First-principles data

We ran r2SCAN on an isolated 0.74 nm thick (10-10) slab of VSi2 (P6_222) (11 atomic layers, both faces Si-terminated and cut 0.64 Å above the next Si layer, 300 K, current along [1-210], by projection on atomic spheres) and found that its G_layer/G_total (ballistic, layer 1 from the top, Si) is 7.0 %, its G_layer/G_total (ballistic, layer 2 from the top, Si) is 1.6 %, its G_layer/G_total (ballistic, layer 3 from the top, V) is 25.5 %, its G_layer/G_total (ballistic, layer 4 from the top, Si) is 1.4 %, its G_layer/G_total (ballistic, layer 5 from the top, Si) is 1.2 % and its G_layer/G_total (ballistic, layer 6 from the top, V) is 18.1 %.
We ran RPBE on rescaled rev-vdW-DF2 geometries on Cl adsorbed on Si-terminated NiSi2(111) (2.0 Cl atoms/nm², most stable site) (remark: the same calculation in rev-vdW-DF2 missed its lab check on pure metals) and found that its adsorption energy (Cl taken from gaseous HCl minus ½ H2, negative if exothermic) is -0.97 eV.